Calculated properties

Task: estimate the TASK on r²SCAN geometries result for heavily doped InGaZnO₄ (R3m) in which 1.4×10²¹ vanadium atoms per cm³ replace 11.1% of the indium atoms (crystalline, Ga and Zn in distinct layers, ordered neutral dopants, lattice constants fixed at pristine r2SCAN values, dopant site symmetry m, SOC neglected) (remark: not checked against measurements; another form is close in energy, and other methods may prefer it; the relaxation didn't fully converge).
Answer: computed centroid of the lowest majority-spin V-d-derived gap state relative to E_VBM 1.64 eV, computed bottom of the lowest majority-spin V d level in the gap (above the valence band edge) 1.59 eV, computed top of the lowest majority-spin V-d gap state relative to the VBM 1.70 eV, occupancy of the lowest-lying majority-spin V d gap state 100 % and share on V of the lowest majority-spin V d level in the gap 87 %